Computed values

We ran DFT-r2SCAN on gold replacing magnesium (AuMg) (13-fold site) in Mg-Rh-Ag compound Mg3RhAg2 (P4/mmm) (1 in 12) and found that its DOS near EF (about ±0.4 eV) is 0.305 states/eV per atom.
When a (110)-oriented film of Ru-Rh-Al compound Ru4RhAl5 (about 9 Å thick ({310} on the underlying cubic axes)) is calculated with DFT-PBEsol, the DOS near EF (about ±0.2 eV) is 0.861 states/eV per atom.
When a (010)-oriented surface of Ni-Cu-Sn compound Ni3CuSn3 (Cm) (4.0 Å film) is calculated with DFT-r2SCAN, the electron work function is 4.65 eV.
When the neutral phosphorus vacancy (VP) in AlBNP (R3m) (64-atom cell, from the pure elements) is calculated with rVV10, the energy of formation is 4.55 eV.
We ran DFT-r2SCAN on the (100) surface of SrMg2Ag4 (I4/mmm) (10.7 Å film) and found that its electron work function is 3.90 eV.
We ran DFT-PBEsol on cadmium replacing gallium (CdGa) (next to 12 Fe and 2 Ga) in Fe-Ga compound Fe13Ga3 (Amm2) (1 in 6) and found that its energy of substitution is 1.93 eV.
We ran MACE-MPA-0 (machine-learned potential) on the Zr-Pd-Al compound Zr2PdAl (P4/mmm) and found that its isotropic shear modulus μ (Hill approximation) is 34.87 GPa, its Hill Young's modulus EH is 94.99 GPa, its C11 is 134.1 GPa, its C12 is 96.19 GPa, its C13 is 105.8 GPa and its C33 is 158.5 GPa.
We ran MACE-MPA-0 (machine-learned potential) on barium iron tin oxide (Ba3Fe2SnO9) (P-3m1) and found that its compression modulus is 118 GPa.
When the neutral copper vacancy (VCu) (4-fold site) in strontium silver copper antimonide (Sr2AgCu3Sb4) (P-4m2) (30-atom cell) is calculated with r²SCAN+SOC, the DOS near EF (about ±0.4 eV) is 0.342 states/eV per atom.
When the neutral zinc vacancy (VZn) (6-fold site) in Zn-Al compound Zn13Al2 (R-3m) (30-atom cell) is calculated with DFT-PBEsol, the DOS near EF (about ±0.4 eV) is 0.347 states/eV per atom.
We ran rVV10 on an ultrathin sheet of CrSCl (P3m1) (1 layer) (remark: doubtful) and found that its E_vac − E_VBM is 6.43 eV.
When the neutral nitrogen vacancy (VN) (site 3 of 4) in indium gallium nitride (In5GaN6) (R3) (24-atom cell) is calculated with DFT-HSE06, the calculated maximum bandgap in the neighbourhood of the Fermi energy is 1.443 eV and the calculated energy separation between the highest filled and lowest empty states is 0.000 eV.
When a neutral Si vacancy (site 2 of 2) in SnGeSi2O8 (P2) (24-atom cell, from the pure elements) is calculated with PBEsol+D3 (remark: doubtful: it includes the strain energy of another functional's geometry), the energy of formation is 14.03 eV.
We ran Stillinger-Weber (force field) on Cd4Zn3HgSe4Te4 (Cm) and found that its compression modulus is 51 GPa.
When the V-Cu compound V3Cu2 (Fmmm) is calculated with SOGGA, the DOS near EF (about ±0.4 eV) is 0.780 states/eV per atom.
We ran vdW-DF-C09 on a (11-20)-oriented surface of Mg-La-Ni-Ga compound MgLaNi2Ga2 (P-3m1) (8.4 Å film) (remark: doubtful: it includes the strain energy of another functional's geometry) and found that its surface energy per unit area is 1.59 J/m2.
We ran LDA+U on cobalt replacing silicon (CoSi) in Ba3SiO5 (I4/mcm) (1 in 4) and found that its calculated maximum bandgap in the neighbourhood of the Fermi energy is 1.872 eV and its calculated energy separation between the highest filled and lowest empty states is 0.715 eV.
When BiAsS3(010) (Pnma) (7.5 Å film) is calculated with DFT-PBEsol, the E_vac − E_VBM is 5.30 eV.
When a (001)-oriented film of Nb (about 14 Å thick, with Mo for the outermost Nb) is calculated with DFT-PBEsol, the mean distance to the closest neighbouring atom is 2.618 Å, the thickness d from the bottommost to the topmost atom is 11.25 Å and the dNN between a substituted site and the rest of the film is 2.527 Å.
We ran DFT-PBEsol on germanium replacing aluminum (Ge_Al) in magnesium vanadium aluminum carbide (MgV4AlC2) (P-6m2) (1 in 4) and found that its energy of substitution is -0.10 eV.
When a (010)-oriented surface of strontium tungsten oxide (SrW2O6) (C2/m) (17.6 Å film) is calculated with DFT-HSE06, the calculated smallest valence-to-conduction band gap at the same k-point is 2.689 eV.
We ran BEEF-vdW on cubic K2IrBr6(111) (17.6 Å film) and found that its DOS near EF (about ±0.2 eV) is 1.004 states/eV per atom.
We ran DFT-r2SCAN on the (100) surface of Pd3Ni7 (C2/m) (6.4 Å film) and found that its total magnetic moment per atom is 0.73 μB per atom.
When a neutral molybdenum antisite on the titanium site (MoTi) in Ti2Mo6CN3 (C2) (36-atom cell) is calculated with DFT-r2SCAN, the mean outward displacement of first-shell atoms from the defect site is 0.008 Å and the displacement d_max of the most displaced host atom is 0.025 Å.